According to PBE, the (11-20) surface of CoNiGe2Si2 in R3m (3.9 Å film) has a work function of 4.54 eV. According to LDA, a sheet of NbSSe in P-3m1 (1 layer) (remark: doubtful) has a work function of 5.99 eV. According to r2SCAN, PdPtW (1 0 0) in Imm2, no. 44 (4.1 Å film) has a work function of 4.93 eV. According to r2SCAN, ZrAl (112̄0) in P6̄m2, no. 187 (10.8 Å film) has a work function of 3.14 eV.